Calculated properties

Within HISS, BiF6K2Li (space group #148) (remark: doubtful) is found to have a hole effective mass (harmonic mean over directions) of 2.932 m_e. Within SOGGA, NbO6Rb2Ta (space group #44) (remark: doubtful) is found to have a hole effective mass (harmonic mean over directions) of 1.615 m_e. Within r2SCAN meta-GGA, CsKMg2Sb2 (space group #99) is found to have a hole effective mass (harmonic mean over directions) of 0.521 m_e. Within rMS-RPBEl, Cd2Pb2SSe3 (space group #156) is found to have a hole effective mass (harmonic mean over directions) of 0.770 m_e. Within GGA-PBEsol, AlRbS2 (space group #40) (remark: doubtful) is found to have a hole effective mass (harmonic mean over directions) of 2.247 m_e. Within r2SCAN+rVV10, CdTiWO6 (space group P312) is found to have a hole effective mass (harmonic mean over directions) of 0.982 m_e. Ba3OSSe3Si (space group #8) was studied in GGA-PBEsol (remark: doubtful), where its hole effective mass (harmonic mean over directions) equals 0.741 m_e. Within GGA-PBEsol, caesium niobate (space group #99) (remark: doubtful) is found to have a hole effective mass (harmonic mean over directions) of 1.607 m_e. ordered AlP0.6As0.4 (space group #160) was studied in r2SCAN meta-GGA, where its hole effective mass (harmonic mean over directions) equals 0.377 m_e. Within r2SCAN meta-GGA, CaMgAgAlS4 (space group I-4) is found to have a hole effective mass (harmonic mean over directions) of 1.882 m_e, a maximum phonon frequency at Γ (simulation cell) of 425.5 cm⁻¹ and a mixing energy relative to Mg2AgAlS4 and Ca2AgAlS4 in the I-42m structure of -3.972 meV atom⁻¹. CdMgO4Zn2 (space group #119) was studied in GGA-PBEsol (remark: doubtful: the gap is so narrow that the bands may be inverted), where its hole effective mass (harmonic mean over directions) equals 0.651 m_e. Within mBJ, AgAuLi2S4Sn (space group #23) is found to have a hole effective mass (harmonic mean over directions) of 1.155 m_e. Within optPBE-vdW, AgIn4AlSe8 (space group P-42m) is found to have a hole effective mass (harmonic mean over directions) of 1.046 m_e. Hg2S3SeZn2 (space group #5) was studied in r2SCAN+D3(BJ)-ATM, where its hole effective mass (harmonic mean over directions) equals 0.226 m_e and its mixing energy relative to HgZnS2 and HgZnSe2 in the I-42d structure equals 3.370 meV atom⁻¹. Ga5N6Sc (space group #8) was studied in GGA-PBEsol, where its hole effective mass (harmonic mean over directions) equals 0.576 m_e, its arithmetic mean of the Voigt and Reuss shear moduli equals 81.04 GPa, its Hill Young's modulus EH equals 211.0 GPa, its maximum phonon frequency at Γ (simulation cell) equals 660.7 cm⁻¹, its mixing energy relative to GaN and ScN in the F-43m structure equals 37.17 meV atom⁻¹ and its νH equals 0.302. BaMgO8S2 (space group #164) was studied in r2SCAN meta-GGA (remark: doubtful), where its hole effective mass (harmonic mean over directions) equals 2.228 m_e.